HSE06 predicts that SrTiO3 (strontium titanium oxide) (space group #167) (wavelength: 193) has a 193 nm refractive index calculated with the HSE06 hybrid functional of 2.20 and a HSE06 birefringence at 193 nm of 0.013.
r²SCAN predicts that a (11-26) slab of Pb4Zr3TiO12 (PZT 75/25) (space group #160) (remark: perhaps lowered by a distortion) has an E_surf of 1.03 J/m².
r²SCAN gives a (111) slab of ScNi2B2C (scandium nickel borocarbide) (space group #63) (spin-paired calculation) (remark: perhaps lowered by a distortion) an E_surf of 1.76 J/m².
When Fe2O3 (R-3c) is measured, the formation enthalpy is -824.2 kJ/mol. r²SCAN+U gives Fe2O3 (iron sesquioxide) (space group #44) a formation energy from the elements of -1.54 eV per atom.
Boltzmann equation in PET-MAD, on a structure that the potential relaxed and DFT didn't predicts that RbKGa2O4 (space group #61) (temperature: 300) has an isotropic average of the lattice thermal conductivity κl at 300 K from MLP-based BTE calculations of 1.15 W/(m K), a lattice thermal conductivity along the most conductive direction at 300 K from the Boltzmann transport equation with a machine-learned potential of 1.47 W/(m K), a lowest directional lattice thermal conductivity at 300 K from the Boltzmann transport equation with a machine-learning interatomic potential of 0.88 W/(m K), a lattice thermal conductivity anisotropy ratio κ_max/κ_min at 300 K (BTE, machine-learned potential) of 1.67, an isotropic average of κl at 300 K in the absence of isotopic disorder (MLFF-based Boltzmann transport calculation) of 1.15 W/(m K) and a mean relative phonon linewidth at 300 K (BTE, machine-learning potential) of 5.90 %.
In the lab, Sb2Se3 (orthorhombic, Pnma) shows a band gap of 1.2 eV. HSE06 predicts that Sb2Se3 (antimony(III) selenide) (space group #164) has a computed band gap of 0.43 eV.
r²SCAN+rVV10 predicts that a (01-2) slab of NF3 (nitrogen(III) fluoride) (space group #2) has an E_surf of 0.09 J/m².
r²SCAN gives Sr2BiO4 (space group Pbam) a B0 of 99 GPa.